Simulation summary

Task: estimate the GGA-PBEsol result for CsRbPdCuCl6 [I-4m2] (remark: doubtful: the cell and its end members may not have kept one structure).
Answer: energy of mixing from Cs2PdCuCl6 and Rb2PdCuCl6 in the I4/mmm structure 1.825 meV/atom